Simulation summary

RPBE on r2SCAN geometries run on TiB2 in P6/mmm, Cr on Ti's site, rich limits set by the pure elements or spontaneous vacancies, ignoring other compounds (remark: not checked against measurements; may not be converged with the cell's size) finished: solution energy of Cr under Ti-rich conditions, relative to bulk Cr = 2.48 eV, solution energy of Cr under B-rich conditions, relative to bulk Cr = -0.63 eV